Computed values

Calculations on GaAl3AsP2Sb [Amm2] with DFT (PBEsol) yield a bulk modulus K of 71 GPa.
Calculations on Rb2AcLaSe4 [P2/m] with DFT (PBEsol) yield a bulk modulus K of 33 GPa.
Calculations on CdLiNbPt [F-43m] with DFT (PBEsol) yield a bulk modulus K of 154 GPa.
With PET-MAD-S 1.6+D3(BJ) (machine-learned potential), we obtain for Bi$_2$In$_4$PSb [I-4] a bulk modulus K of 45 GPa.
With DFT (r2SCAN), we obtain for Al$_2$CuW [P4/mmm] a bulk modulus K of 175 GPa.
With HISS, we obtain for YCd2PO6 [R-3] a bulk modulus K of 208 GPa.
With DFT (PBEsol), we obtain for Ba$_3$MgO [Pm-3m] a bulk modulus K of 30 GPa.
With MACE-MPA-0 (machine-learned potential), we obtain for AuCuV$_6$ [Pm-3] a bulk modulus K of 133 GPa.
With MACE-MPA-0 (machine-learned potential), we obtain for Al$_5$As$_3$In$_2$P$_4$ [R3m] a bulk modulus K of 80 GPa.
With SevenNet-0 (machine-learned potential), we obtain for AlO$_2$Pd [R-3m] a bulk modulus K of 201 GPa.
With PET-OMAD-S (machine-learned potential), we obtain for Br$_6$CdRbY [P312] a bulk modulus K of 11 GPa.
Calculations on Cd2SnPbPAs3 [P1] with hybrid DFT (HSE06) yield a bulk modulus K of 54 GPa.
Calculations on Li3Ag2AuF6 [C2/m] with HISS+SOC yield a bulk modulus K of 54 GPa.
Calculations on Hf$_3$MgN$_4$ [Pm-3m] with DFT (PBEsol) yield a bulk modulus K of 259 GPa.
Calculations on AsBaO$_6$Os [P312] with DFT (PBEsol) (remark: not the ground state; doubtful) yield a bulk modulus K of 102 GPa.
Calculations on BaSrLa2Au4Sn4 [C2/m] with DFT (PBEsol) yield a bulk modulus K of 56 GPa.